Computed values

Compound, Symmetry, Case, Theory, Remark, Result
"SiO2(101) (α-cristobalite, 4.9 single silanols/nm²)", -, "band of the C-H stretch of CH3 bonded to N (the higher in wavenumber of 2 such; one mode per cell) at the reacting site after the step Zr-O-H* + Hf(NMe2)4 → Zr-O-Hf(NMe2)3* + HNMe2 (earlier: ZrCl4 binds at O-H and loses Cl as HCl, then H2O replaces the grafted group's Cl with OH, releasing HCl (three times)), 1.6 nm² cell", r2SCAN+rVV10, such values missed their lab check in r2SCAN+rVV10; the product may have lower forms, harmonic vibrational wavenumber ν̃ 3010 1/cm; anharmonic frequency (Morse estimate) 2881 1/cm; harmonic frequency of the deuterated isotopologue (D replacing H) 2219 1/cm
o-HfO2, Pca2_1, "O(i)–Si(Hf), charge +2, at a 3-fold site of O, C1 symmetry, local vibrational mode: the 2nd highest of 4", RPBE at r2SCAN's lattice, "its lab check passed, but had no case like this", ω_harm 868 1/cm
β-Si3N4(0001) with NH2 and NH coverages of 6.0 and 6.0 nm⁻², -, "band of the N-H stretch of hydrogen-bonded NH bonded to two Si (one mode per cell) at the reacting site after the step N-H* + HfI4 → N-HfI3* + HI, 1.5 nm² cell", r2SCAN+rVV10, such values missed their lab check in r2SCAN+rVV10; the product may have lower forms, harmonic vibrational wavenumber ν̃ 3105 1/cm; harmonic frequency of the deuterated isotopologue (D replacing H) 2273 1/cm
"Si(111), with one OH on each top Si atom", -, "band of the umbrella of CH3 bonded to Si (3 modes per cell) at the reacting site after the step O-H* + SiMe3(NMe2) → O-SiMe3* + HNMe2, 1.2 nm² cell", rev-vdW-DF2, an idealized termination; the product may have lower forms, harmonic vibrational frequency (intensity-weighted average) 1234 1/cm
wurtzite GaN, P63mc, "Li on Ga's site next to Mn on Ga's site, charge -1, Cs symmetry, local vibrational mode: the highest of 7, mostly of atoms other than the defect's Li", RPBE at r2SCAN's lattice, may lie within the host's longitudinal optical band, ω_harm 759 1/cm
hexagonal La2O3, P-3m1, "Hf(La)–Al(La), charge +1, C1 but nearly Cs symmetry, local vibrational mode: the highest of 5, mainly a stretch of O-Al", PBEsol at r2SCAN's lattice, "its lab check passed, but had no case like this", ω_harm 677 1/cm
wurtzite ZnO, P6_3mc, "V(Zn)–Si(Zn), charge 0, C1 symmetry, local vibrational mode: the 3rd highest of 5 found about its light atoms", HSE06 at r2SCAN's lattice, "its lab check passed, but had no case like this; further local modes may be missing", ω_harm 821 1/cm
4H-SiC, P63mc, "Si on C's site next to Si on C's site, 4H polytype, charge +2, Cs symmetry, local vibrational mode: the highest of 3, in a phonon gap", RPBE at r2SCAN's lattice, "its lab check passed, but had no case like this", ω_harm 655 1/cm
"hydroxylated monoclinic ZrO2(001), with 7.5 bridging OH per nm²", -, "gain peak (mostly the O-H stretch of weakly hydrogen-bonded OH bonded to two Zr) in the infrared difference spectrum (after less before, reacting groups only, field normal to the surface, 20 cm-1 line width) of the step O-H* + HfCl4 → O-HfCl3* + HCl, 1.1 nm² cell", r2SCAN+rVV10, such values missed their lab check in r2SCAN+rVV10; the product may have lower forms, harmonic vibrational wavenumber ν̃ 3732 1/cm
Ru(0001) with no preadsorbed species, -, "band of the C-C stretch of CH bonded to two C and Ru (mixed with the skeletal bend at Ru bonded to two C and 9 Ru; the 4th highest in wavenumber of 5 such; one mode per cell) at the reacting site after the step RuCp2 → Ru(C5H5)* + C5H5*, 1.0 nm² cell", r2SCAN+rVV10, such values missed their lab check in r2SCAN+rVV10; the product may have lower forms, harmonic vibrational wavenumber ν̃ 996 1/cm; harmonic frequency of the deuterated isotopologue (D replacing H) 955 1/cm
cubic Y2O3, Ia-3, "Si(Y)–Hf(Y), charge -1, C1 symmetry, local vibrational mode: the highest of 2 found about its light atoms, mainly a stretch of O-Si", RPBE at r2SCAN's lattice, "its lab check passed, but had no case like this", ω_harm 727 1/cm
"θ-TaN(0001), with a full layer of NH in the places of the next N", -, "band of the N-H stretch of NH bonded to three Ta (12 modes per cell), 0.9 nm² cell", PBEsol, such values missed their lab check in r2SCAN+rVV10; an idealized termination, harmonic vibrational frequency (intensity-weighted average) 3428 1/cm